Formula	Symmetry	Case	Theory	Remark	First-shell ⟨d⟩ at the Sc site [Å]
SnCo4Sc8Sb3	Cm	-	PBEsol	-	2.710
Al3ScS4F4	P3m1	at the lattice parameters of Al3GaS4F4	HSE06+D3	doubtful: two programs disagree under rVV10	1.820
Sc4CuO7	C2/m	-	r²SCAN	-	2.175
Sc4Bi4Se8TeS3	Pm	-	rev-vdW-DF2	-	2.718